Q: What does DFT-r2SCAN give for V₄Fe (#12)?
A: The site-averaged Fe spin moment (incl. induced contributions) is 1.56 μ_B.

Task: estimate the r2SCAN + spin-orbit coupling result for Mg3MnCl8 (R-3m).
Answer: MCA constant 0.0046 MJ/m³ and E_MAE 0.0077 meV per magnetic atom